gas-phase dissociative ionization e⁻ + CF3CH=CHF → CF3 + CHF=CH⁺ (rearranged) + 2 e⁻, parent molecule: (E)-1,3,3,3-tetrafluoropropene
functional: PBE0-D3(BJ)//ωB97X-D3(BJ)
0 K thermochemical limit for the reaction: 13.30 eV

gas-phase dissociative electron attachment e⁻ + BCl(OEt) → BCl + OEt⁻
functional: r2SCAN-D4//ωB97X-D3(BJ)
remark: not checked against measurements
0 K thermochemical limit for the reaction: 2.82 eV

gas-phase electron-impact dissociative ionization e + MoF4Cl2 → MoF3Cl2⁺ + F + 2e
functional: B2GP-PLYP-D3(BJ)//ωB97X-D3(BJ)
remark: not checked against measurements
0 K thermochemical limit for the reaction: 12.70 eV

gas-phase DEA channel AlBr3(py) + e⁻ → AlBr3⁻ + py, py: pyridine
functional: r2SCAN-D4//ωB97X-D3(BJ)
remark: not checked against measurements
0 K thermochemical limit for the reaction: 0.06 eV

the gas-phase ion-pair formation e⁻ + SiBrI3 → SiBrI2⁺ + I⁻ + e⁻
functional: ωB97M-V//ωB97X-D3(BJ)
remark: not checked against measurements
0 K thermochemical limit for the reaction: 7.21 eV

the gas-phase dissociative electron attachment e⁻ + AlHFCl → AlHF + Cl⁻
functional: ωB97M-V//ωB97X-D3(BJ)
remark: not checked against measurements
0 K thermochemical limit for the reaction: 1.57 eV

electron-induced heterolytic cleavage BaI2 → BaI⁺ + I⁻ in the gas phase
functional: B2GP-PLYP-D3(BJ)//ωB97X-D3(BJ)
remark: not checked against measurements
0 K thermochemical limit for the reaction: 5.77 eV

the gas-phase dissociative electron attachment e⁻ + VOBr → VO⁻ + Br
functional: ωB97M-V//ωB97X-D3(BJ)
remark: not checked against measurements
0 K thermochemical limit for the reaction: 2.69 eV

the gas-phase ion-pair formation e⁻ + C2HCl3 → CCl2CCl⁺ + H⁻ + e⁻, parent molecule: trichloroethylene
functional: ωB97M-V//ωB97X-D3(BJ)
remark: not checked against measurements
0 K thermochemical limit for the reaction: 12.64 eV

gas-phase electron-impact dissociative ionization e + SbH3 → SbH2⁺ + H + 2e
functional: B2GP-PLYP-D3(BJ)//ωB97X-D3(BJ)
remark: not checked against measurements
0 K thermochemical limit for the reaction: 11.31 eV

gas-phase dissociative ionization e⁻ + InMe3(PMe3) → InMe2(PMe3)⁺ + CH3 + 2 e⁻
functional: B2GP-PLYP-D3(BJ)//ωB97X-D3(BJ)
remark: not checked against measurements
0 K thermochemical limit for the reaction: 7.48 eV

gas-phase reaction e + Al(NCO) → NCO⁺ + Al + 2e
functional: CCSD(T)//ωB97X-D3(BJ)
remark: not checked against measurements
0 K thermochemical limit for the reaction: 16.97 eV